Compound; Space group; Theory; Result
NiMnO2; R-3m; PBE; "density 6.10 g/cm³; energy above competing phases 278 meV/atom; cohesive energy 4.71 eV/atom"
tetragonal NiTeO4; I4_1md; r2SCAN+U; density 6.33 g/cm³
Rb2BeP2; Cmc21; r2SCAN+rVV10; "density 3.22 g/cm³; energy above competing phases 35 meV/atom; cohesive energy 3.06 eV/atom"
triclinic Mn2AsO6; P1; r2SCAN+U; density 4.91 g/cm³